Calculated properties

Formula	Space group	System	Theory	Remark	Result
isolated Sb adatom on the clean p(2×2) buckled-dimer Si(100) surface	-	-	transition-state theory on rev-vdW-DF2 with r2SCAN+rVV10's prefactor	the same calculation in r2SCAN+rVV10 missed its lab check on barriers; the search for paths was incomplete; the adatom is metastable, as it's lower once it enters or rearranges the surface	hop frequency per pathway in the easiest direction at 25 °C 1.1e+06 s⁻¹; hop frequency per pathway in the easiest direction at 100 °C 1.9e+07 s⁻¹; hop frequency per pathway in the easiest direction at 250 °C 5.1e+08 s⁻¹; hop frequency per pathway in the easiest direction at 400 °C 3.2e+09 s⁻¹
Al	Fm-3m	Bi on Al's site	r²SCAN	-	local magnetic moment on Bi 0 Bohr magnetons; defect relaxation volume 19.5 Å3; nearest Bi–Al separation 2.96 Å
indium(III) phosphide (InP)	-	carbon atom occupying a phosphorus lattice site adjacent to a phosphorus monovacancy (C_P–V_P), charge +2, atom: C with 4 In at 2.17 to 2.27 Å, part of the defect	r²SCAN	-	QTAIM atomic charge of C in the ground state -1.14 e
amorphous phase of SrTiO3	-	reaction Ti-O + H2 → Ti-H + H-O of one molecule with one Ti-O bond, at one 1.98 Å bond picked for a low transition state, with the attacked Ti bonded to 5 O, and the leaving O to 3 Ti and 1 Sr at angles of 96°, 107° and 156° to the bond	transition-state theory on r2SCAN+rVV10	not checked against measurements; a learned potential made the glass; other bonds change too; may be several orders of magnitude too high; the search is unsure in glasses with a metal; reducing the cations instead may be far more favourable; includes the molecule's move from another atom, where it may react more easily; the attacked bond doesn't fully break; no tunnelling or back reaction	log10 rate coefficient (s⁻¹, molecule already at the bond, 25 °C) 6.7
Sn–O bond cleavage in Sn(OH)2F-OSn(OH)3 (a cluster model of SnO2) by H2O2 in aqueous solution with the reagent's O–O bond left intact	-	3 further explicit waters, etchant at 1 mol/L, a path on which the metal first binds the new group	ωB97M-V/SMD//B3LYP-D4	this method missed its lab check; includes the metal's uptake of water; the metal may hold too few waters; forms with a further bridge, which can be much lower, were left out	free energy of the product complex with respect to the isolated reactants at 25 °C -64.2 kJ mol⁻¹
baddeleyite-type hafnium dioxide	-	niobium atom occupying a hafnium lattice site adjacent to a silicon atom occupying a hafnium lattice site (Nb_Hf–Si_Hf), charge -2, spin 1/2, about C1 symmetry, nucleus: O with 3 Hf at 2.07 to 2.15 Å, 6.22 Å from the atom with the most spin	r2SCAN on HSE06 geometries	may be spin-contaminated	electric quadrupole interaction constant eQV_zz/h of O-17 0.86 MHz; spin density integrated over the atom's Voronoi cell -0.039 electrons
a-InGaZnO (In:Ga:Zn = 1:4:1)	-	O atom (bonded to 1 In, 1 Ga and 1 Zn; 2.84 Å from the defect) at an O vacancy (charge +2; the missing O was bonded to 2 Ga and 1 Zn; nearest metals Ga at 2.2 Å, Zn at 2.5 Å, Ga at 2.9 Å, Ga at 3.0 Å and Ga at 3.2 Å)	HSE06 on r2SCAN geometries	such values missed their lab check; a learned potential made the glass; includes a lasting rearrangement of the glass	¹⁷O quadrupolar coupling constant C_Q 5.45 MHz
bare GaN(10-10)	-	reaction C3H8(g) → CH(CH3)2* + H* (dissociative adsorption; CH(CH3)2 goes to the Ga atom and H to the N atom) at two top atoms that face each other across a trough (bare Ga and bare N), 1.32 nm² cell	transition-state theory on ωB97M-V//r2SCAN+rVV10	r2SCAN+rVV10 missed its lab check on barriers	log10 of the rate in s⁻¹ per unoccupied site for gas-phase reactant at 1 Torr crossing the barrier at 700 °C -0.5; log10 of the rate in s⁻¹ per unoccupied site for gas-phase reactant at 1 Torr crossing the barrier at 900 °C 0.0; log10 of the rate in s⁻¹ per unoccupied site for gas-phase reactant at 1 Torr crossing the barrier at 1100 °C 0.3; log₁₀ of the first-order rate constant for reaction from the adsorbed state, in s⁻¹, at 700 °C 7.7; log₁₀ of the first-order rate constant for reaction from the adsorbed state, in s⁻¹, at 900 °C 8.4; log₁₀ of the first-order rate constant for reaction from the adsorbed state, in s⁻¹, at 1100 °C 9.0
MgZn3Se4	P-43m	Re on Mg's site, an ordered alloy, with the pure elements as reservoirs	r2SCAN with HSE06 band edges	not checked against measurements	E_form (E_F at midgap) 5.38 eV; stable charge state q at midgap E_F 1 e
a-InGaZnO (In:Ga:Zn = 3:1:1)	-	O atom (bonded to 4 In; 3.11 Å from the defect) at interstitial H (charge -1; as a hydroxyl; nearest metals Ga at 2.4 Å, In at 2.5 Å, In at 2.6 Å, Ga at 2.9 Å and In at 3.1 Å)	r²SCAN	not checked against measurements; a learned potential made the glass; it may ionize in a larger cell; metals trap two of the electrons, and in HSE06 such forms are almost never as stable as charge +1; includes a lasting rearrangement of the glass; without the cell's charged background, about 0.2 eV higher per unit of positive charge; with the core hole its sign may differ	O 1s BE shift (initial state only) vs. mean O BE of the defect-free film -0.66 eV; initial-state ΔBE(O 1s) vs. the same atom without the defect -0.55 eV
subsurface Cl interstitial at the Al-terminated NiAl(100) surface	-	1.5 Cl atoms/nm², most stable site 2.15 to 4.3 Å deep	rev-vdW-DF2	a host atom moved far off its site; metastable, as a structure with a displaced host atom lies over 1 eV lower	maximum host-atom displacement 1.39 Å; elastic strain energy stored in the host lattice 3.87 eV
amorphous In-Ga oxide (In:Ga = 2:1)	-	In atom (with a share of the trapped electrons; neighbours O at 2.12, 2.19, 2.20 and 2.27 Å; nearest metal In at 2.77 Å; 3.79 Å from the defect) at interstitial H (charge -1; as a hydroxyl; nearest metals In at 2.4 Å, In at 2.5 Å, In at 2.5 Å, In at 2.6 Å and Ga at 3.0 Å)	LAK ΔSCF on r2SCAN geometries	not checked against measurements; a learned potential made the glass; metals trap two of the electrons, and in HSE06 such forms are almost never as stable as charge +1; includes a lasting rearrangement of the glass; without the cell's charged background, about 0.2 eV higher per unit of positive charge	In 3d binding energy relative to the average for indium in the defect-free film -0.56 eV
β-Si3N4(0001) with 6.0 NH2 and 6.0 NH per nm²	-	band of the twist of CH2 bonded to C and N (mixed with the rock of CH3 bonded to C; one mode per cell) at the reacting site after the step N-Hf(NH2)(NEtMe)2* + NH3 → N-Hf(NH2)2(NEtMe)* + HNEtMe (earlier: Hf(NEtMe)4 binds at N-H and loses NEtMe as HNEtMe, then NH3 replaces the grafted group's NEtMe with NH2, releasing HNEtMe), 1.5 nm² cell	r2SCAN+rVV10	such values missed their lab check in r2SCAN+rVV10; the product may have lower forms	vibrational frequency in the harmonic approximation 1292 cm-1
amorphous Al2O3 with 7.2 OH per nm²	-	C atom (in C2H6In; bonded to 3 H and In; C-In 2.14 Å) of the adsorbed product of the step O-H* + InMe3 → O-InMe2* + CH4, coverage 0.90 per nm²	PBEsol ΔSCF on r2SCAN+rVV10 geometries	not checked against measurements; one small patch, and a learned potential made the glass; the surface is metastable, as it has a lower form; the product may have lower forms	C 1s binding energy shift with respect to C bound to 3 H and one In in gaseous trimethylindium -0.60 eV
SiO2(101) (α-cristobalite, 4.9 single silanols/nm²)	-	reaction O-Sn(NMe2)3* + H2 → O-SnH(NMe2)2* + HNMe2 (co-reactant's ligand exchange; following O-H* + Sn(NMe2)4 → O-Sn(NMe2)3* + HNMe2; the grafted Sn is bonded to one O of the surface), 1.63 nm² cell	r2SCAN+rVV10	-	ΔE_ZPE for the forward barrier from the adsorbed state 0.02 eV; zero-point energy correction to the transition-state energy relative to the separated reactants 0.09 eV; ZPE contribution to the adsorption energy of the intact reactant 0.08 eV; ZPE correction to the reaction energy from separated reactants to separated products 0.20 eV
bare GaAs(110)	-	neutral Cd atom on Ga's site, 1.35 nm² cell	HSE06-D3(BJ)//r2SCAN+rVV10	r2SCAN+rVV10 missed its lab check; its electronic state is in doubt	total-energy difference E_surface layer − E_6th layer -0.59 eV; energy change on moving the atom from the sixth layer to the second layer -0.20 eV; E_seg (layer 6 → layer 3), negative if favorable -0.07 eV; segregation energy from layer 6 to layer 4, negative if favorable -0.02 eV
a-InGaZnO (In:Ga:Zn = 2:3:1)	-	O atom (bonded to 2 In and 1 Ga; to 2 In, 1 Ga and 1 Zn without the defect; 2.84 Å from the defect) at an O vacancy holding one H (charge -1; as H on metal; the missing O was bonded to 2 In, 1 Ga and 1 Zn; nearest metals In at 1.7 Å, Zn at 2.2 Å, Ga at 2.3 Å, In at 3.1 Å and Ga at 3.4 Å)	HSE06 on r2SCAN geometries	such values missed their lab check; a learned potential made the glass; it may ionize in a larger cell; metals trap two of the electrons, and in HSE06 such forms are almost never as stable as charge +1	¹⁷O quadrupolar coupling constant C_Q 6.01 MHz
unsupported 6-cation-layer (111) slab cleaved from ferroelectric o-ZrO2 (Pca21)	-	polar axis c, 1×2 cell, with 2 × (OH⁻ added on the positive face and H⁺ added on the negative face), doped with 2 Al for Zr and 1 O vacancy per 92 Å² cell, dopants in the outermost cation layer at the polarization's negative face	PBEsol on r2SCAN+rVV10 geometries	not checked against measurements; includes a lasting rearrangement of the host	Al solution energy referenced to α-Al2O3 and m-ZrO2 0.514 eV per Al
InGaZnO4 in a low-density amorphous state at 5.24 g/cm³	-	In atom (bonded to 4 O; 3.17 Å from the defect) at an O vacancy with one H 3.1 Å away (charge -1; as H on metal; the missing O was bonded to 1 In, 2 Ga and 1 Zn; the metals nearest to the vacant site are Zn at 1.6 Å, In at 2.0 Å, Ga at 2.3 Å, In at 3.2 Å and Ga at 3.4 Å)	LAK on r2SCAN geometries	such values missed their lab check, which had only other elements; a learned potential made the glass; it may ionize in a larger cell; metals trap two of the electrons, and in HSE06 such forms are almost never as stable as charge +1	¹¹⁵In C_Q 238 MHz
calcium and tungsten co-doped HfO2, monoclinic P21/c polymorph, 3.12% and 3.12% of cation sites respectively	-	stress-free, one quasi-random Hf30CaWO64 cell	r2SCAN+rVV10	-	ECN of Ca 6.7; mean bond length around Ca 2.279 Å; ECN of Hf 6.7; mean bond length around Hf 2.124 Å; ECN of W 6.3; mean bond length around W 1.974 Å
the gas-phase ligand exchange Ir(EtCp)(CO)2 + AlH3 → IrH(CO)2 + AlH2(EtCp)	-	-	PW6B95-D3(BJ) on a saddle from the learned potential OrbMol-v2	not checked against measurements; DFT didn't confirm this saddle	electronic energy of the transition state for step 2 of 2 on the singlet pathway relative to the separated reactants -57.0 kJ mol⁻¹
beta-gallia	C2/m, monoclinic	iridium atom occupying a gallium lattice site (Ir_Ga), charge +2, spin 1, on the Ga site with 6 O at a mean 2.00 Å, about Cs symmetry, nucleus: O with 2 Ga at 1.90 to 2.03 Å and 1 Ir at 1.94 Å, 1.94 Å from the atom with the most spin, mean of 2 alike	r2SCAN on HSE06 geometries	in a test radical the isotropic part was over 25% off the all-electron value	a_iso(¹⁷O) -13.4 MHz; electron–nuclear dipolar coupling constant T for ¹⁷O (A∥ = A_iso + 2T) -13.7 MHz
(21-31) twin in hcp Ru doped with Ag at the boundary	-	one solute atom per 0.93 nm²	r²SCAN	this method missed its lab check	segregation energy at the preferred site with respect to the substitutional position in bulk Ru (negative = exothermic) -0.95 eV
aqueous [Hf(C2H3O2)2(OH)3(H2O)]⁻ ion	-	pentagonal bipyramidal, singlet, ligand bound by 3 carboxyl O; ligand, in any protonation state: acetate	ωB97M-V/SMD//B3LYP-D4 with no outer waters	-	E(HOMO) -10.304 eV; orbital energy of the possibly diffuse LUMO 0.814 eV; ΔG_solv (implicit solvent) -304.0 kJ mol⁻¹; dipole moment (origin at the center of mass) 6.58 D